Simulation summary

In the lab, SiC (F-43m) shows a smallest direct gap of 6.0 eV (3C, 298 K). We ran hybrid DFT (HSE06) on β-SiC and found that its theoretical smallest valence-to-conduction band separation at the same k-point is 5.72 eV. We ran DFT (r2SCAN) on NbCuGaAl (Pmmm) and found that its calculated density is 7.16 g/cc, its formation energy with respect to competing phases is 29 meV per atom, its energy of cohesion is 4.55 eV per atom and its DOS(E$_{F}$) is 0.22 per eV per atom. When AlW$_{6}$O$_{15}$F$_{6}$ (R$\bar{3}$) is calculated with DFT (r2SCAN), the minimum plasma energy over polarizations is 1.97 eV, the middle principal plasma frequency normalised by the highest is 1, the solar absorptance α$_{s}$ (flat surface) is 56 %, the visible light transmission (VLT) at 200 nm film thickness is 27 %, the plasmonic quality factor −ε$_{1}$/ε$_{2}$ at 555 nm is 0.00 and the reflectivity R(λ = 555 nm) is 11 %. When Zn$_{4}$SiO$_{6}$ (P2$_{1}$) is calculated with r2SCAN, for one domain at 0 K, the absolute c-axis piezoelectric strain coefficient d$_{33}$ is 9.8 pC/N. We ran DFT (r2SCAN) on a (110)-oriented surface of CuAlSi$_{2}$As$_{4}$ (I$\bar{4}$2m) (remark: may be polar) and found that its surface energy σ is 0.78 J/m². When AlGe$_{8}$As (R3m) (wavelength: 940, thickness: 800, diameter: 10, bias: 2.8, gap: HSE06, bands: hse06) is calculated with AMSET (on HSE06's bands), the electron mobility in the photodiode is 3054.1 cm² V⁻¹ s⁻¹ and the photodiode hole mobility μ$_{h}$ is 2198.8 cm² V⁻¹ s⁻¹. When Y$_{4}$RhH$_{12}$ (Im$\bar{3}$m) is calculated with DFT (r2SCAN), the maximum atomic magnetic moment μ$_{max}$ is 0.57 μB, the volume magnetization μ$_{0M}$ is 0.20 T and the unsigned degree of spin polarisation at E$_{F}$ is 20 %. We ran r2SCAN+U on perovskite YTiO3 (Pnma) and found that its fraction of the positive contribution to thermal expansion canceled by modes with negative Grüneisen parameters at 300 K (r2SCAN+U) is 0.00 % and its α$_{V}$/3 (r2SCAN+U, full QHA, 300 K) is 10.7 ppm/K. When the (10-2) surface of HfSe3 (P21/m) is calculated with r2SCAN+rVV10, the surface energy σ is 0.37 J/m². When Mg$_{7}$SiN$_{6}$ (Ibam) is calculated with DFT (r2SCAN), the largest principal value of the r2SCAN BTE lattice thermal conductivity tensor at 300 K is 8.91 W/mK. We ran DFT (r2SCAN) on La$_{2}$Rh$_{2}$O$_{7}$ (Fd$\bar{3}$m) and found that its shear modulus of elasticity is 75 GPa and its Young's modulus is 199 GPa. We ran hybrid DFT (HSE06) on SrTh$_{4}$V$_{6}$O$_{24}$ (C2) (temperature: 300) and found that its κ$_{L}$,c (300 K, BTE, HSE06) is 2.06 W/mK. We ran RPBE on V$_{2}$SnC MAX phase (compare: mixture) and found that its RPBE equilibrium volume is 14.00 A^3/atom, its formation energy computed using the RPBE functional is -0.311 eV per atom and its largest magnetic moment on any atom in GGA-RPBE is 0.00 μB. We ran hybrid DFT (HSE06) on Ba$_{2}$SiSb$_{4}$ (Cm) and found that its theoretical bandgap energy is 0.00 eV. When K$_{3}$LiMg$_{2}$Ge$_{2}$O$_{8}$ (Pca2$_{1}$) is calculated with r2SCAN+rVV10, the shear modulus of elasticity is 32 GPa and the Young's modulus is 80 GPa. When CuAuSe3S (P21/m) is calculated with hybrid DFT (HSE06), the theoretical bandgap energy is 0.53 eV. When As2Te2S (R-3m) is calculated with HSE06+D3, the total (electronic + ionic) dielectric constant is 257.0. We ran DFT (r2SCAN) on rhombohedral MoZnGa3 (R-3m) and found that its volume per atom is 20.1 A^3/atom. We ran DFT (r2SCAN) on Ca$_{2}$ZrTiO$_{6}$ (P2$_{1}$/c) and found that its electronic part of the relative permittivity (ε$_{el}$) is 4.85, its frequency of the lowest Γ-point optical mode is 111 cm⁻¹, its maximum phonon frequency ω$_{max}$ at Γ (with NAC) is 789 cm⁻¹, its mean polar phonon frequency is 162 cm⁻¹ and its minimum eigenvalue of the static dielectric tensor is 55.9. When Ta$_{3}$Ru$_{2}$ (Cmmm) is calculated with DFT (r2SCAN), the formation energy from the elements is -0.34 eV per atom. We ran DD-r2SCANH on BeAlBS4 (I-4) and found that its offset of the lowest direct gap above the band gap computed with DD-r²SCANH is 0.00 eV. We ran DFT (r2SCAN) on Li2YScC2 (R3m) and found that its volume per atom is 13.9 A^3/atom. When Be$_{3}$P$_{2}$ (I$\bar{4}$2d) is calculated with r2SCAN+rVV10, the bulk modulus B$_{0}$ is 95 GPa. We ran DFT (r2SCAN) on BaCd2Zn4 (I4/mmm) and found that its magnetic moment is 0.00 μ_B/atom. When SnTe3O8 (Ia-3) is measured, the density is 6.02 g/cm³ (cubic, experimental density). When SnTe3O8 (Ia-3) is calculated with HSE06+D3, the theoretical smallest valence-to-conduction band separation at the same k-point is 4.93 eV, the calculated density is 6.21 g/cc and the formation energy with respect to competing phases is -8 meV per atom. When Sr$_{2}$ZnAs$_{2}$ (Ibam) (temperature: 600, bands: hse06, carriers: holes, doping: 19) is calculated with AMSET without the carriers' screening of phonons (r2SCAN's bands fitted to HSE06's, with spin-orbit coupling), the μ$_{p}$ at 600 K from AMSET is 14 cm² V⁻¹ s⁻¹, the hole mobility μ$_{h}$ at 600 K along the second-highest-mobility axis (AMSET) is 14 cm² V⁻¹ s⁻¹, the polar optical phonon (POP) fraction of intrinsic hole scattering at 600 K is 99 %, the intrinsic hole–polar-phonon scattering rate at 600 K is 177.0 per ps, the AMSET carrier mobility at a p-type doping level of 10¹⁹ cm⁻³ and T = 600 K is 13 cm² V⁻¹ s⁻¹ and the electrical conductivity σ computed with AMSET for 10¹⁹ cm⁻³ hole doping at 600 K is 21 S/cm. We ran DFT (r2SCAN) on PdBi (P6$_{3}$/mmc) and found that its magnetic moment is 0.00 μ_B/atom. We ran Slack's formula on r2SCAN's elastic constants on Al4GeO8 (P-4m2) and found that its phonon thermal conductivity at T = 300 K (Slack model) is 30.4 W/mK. We ran the Bethe-Salpeter equation (on r2SCAN's bands) on Ca2Ge3Cl2F12 (P1) (gap: G0W0) and found that its BSE binding energy of the lowest singlet exciton is 2.003 eV, its energy offset ΔE of the lowest optically bright exciton from the lowest singlet state is 0.000 meV, its energy of the first non-dark singlet exciton relative to the lowest singlet is 0.000 meV, its total oscillator strength f$_{tot}$ of the first bright exciton is 0.29 per nm³, its oscillator strength of the first bright exciton along its strongest polarization direction is 0.9 per nm³ and its exciton singlet–triplet splitting is 1075.3 meV. We ran DFT (PBEsol) on TiV$_{4}$C (I4/mmm) and found that its magnetic moment is 0.00 μ_B/atom. We ran DFT (r2SCAN) on Ga$_{2}$MoO$_{6}$ (P4$_{2}$/mnm) and found that its electronic part of the relative permittivity (ε$_{el}$) is 5.99, its frequency of the lowest Γ-point optical mode is 25 cm⁻¹, its maximum phonon frequency ω$_{max}$ at Γ (with NAC) is 842 cm⁻¹ and its mean polar phonon frequency is 48 cm⁻¹. Experiment gives BaFe2As2 (phase not stated) a band gap of 0 eV (a metal, no gap). When BaFe$_{2}$As$_{2}$ (I4/mmm) is calculated with DFT (r2SCAN), the theoretical bandgap energy is 0.00 eV.